Simulation summary

| Formula | Case | Method | Remark | Result |
|---|---|---|---|---|
| metathesis reaction ReF6 + AlH3 → ReHF5 + AlH2F in the gas phase | - | PBE0-D3(BJ)//ωB97X-D3(BJ) | not checked against measurements; strong spin-orbit coupling is left out | doublet-path TS enthalpy at 298 K, elementary step 1 of 2, from separated reactants -7.7 kJ/mol |
| Al2O3/In0.5Ga0.5As(110) interface with a nearby indium vacancy | 2.6 Å into In0.5Ga0.5As from interface 2, lower (110) face of In0.5Ga0.5As against Al2O3, site bonded to 4 As | HISS | one site in one model; one charge is only metastable; includes a wider rearrangement of the stack; the carrier is trapped on other atoms nearby; the defect moves or rebonds away from this site; not converged with the cell's size; an unsure charge correction; the same calculation in HSE06 missed its lab check | (-1/-2) charge transition level above the VBM of In0.5Ga0.5As 1.23 eV |
| Si-Ge bond breaking by HF(aq) plus H3O⁺(aq) in SiGe modeled as a SiH(GeH3)2-GeH3 cluster | extra explicit H2O: 3, etchant: 1 mol/L, preassociated, pathway: direct, no adduct | ωB97M-V/SMD//B3LYP-D4 | this method missed its lab check | electronic energy of the pre-reaction complex with respect to the separated reactants -26.2 kJ/mol; electronic energy of the transition state relative to the separated reactants, Si-F forms, Si-Ge breaks and 3 H transfers 70.0 kJ/mol; product complex (PC) electronic energy relative to infinitely separated reactants -81.7 kJ/mol |
| amorphous indium gallium oxide with an atomic In:Ga ratio of 1:5 | Ga atom (bonded to 4 O; 3.67 Å from the defect) at an O vacancy (charge +2; the missing O was bonded to 3 Ga; nearest metals Ga at 1.9 Å, Ga at 1.9 Å, Ga at 2.0 Å, Ga at 3.5 Å and Ga at 3.6 Å) | LAK on r²SCAN geometries | such values missed their lab check; a learned potential made the glass | C_Q(⁷¹Ga) 12.8 MHz |